[transition-state theory on HSE06-D3(BJ)//r2SCAN+rVV10] amorphous SiO₂ with 4.1 OH/nm², reaction O-H* + HfCp2Cl2 → O-Hf(C5H5)Cl2* + CpH (HfCp2Cl2 = dichlorobis(cyclopentadienyl)hafnium) at a full inhibitor layer of acetic acid (bound by AcOH + OH* → C2H3O2* + H2O; 3.4 per nm²), 1.45 nm² surface unit cell, gas-phase pressure of 10 Pa (remark: not checked against measurements; a spectator ligand has slipped on or left its metal; one patch of a glass that a learned potential made; the slab has a lower form; with estimated vibrations): lg(k/s⁻¹) for the reaction starting from the adsorbed state, 250 °C = -24.1
[r2SCAN+rVV10] rock salt Al0.75Sc0.25N with Ga on 25% of the cation sites, stress-free, one quasi-random Al24Sc12Ga12N48 cell: effective CN of Al = 5.9, d_mean(Al), bond length = 2.065 Å, effective CN of Sc = 5.9, d_mean(Sc), bond length = 2.167 Å, effective CN of Ga = 5.9, d_mean(Ga), bond length = 2.106 Å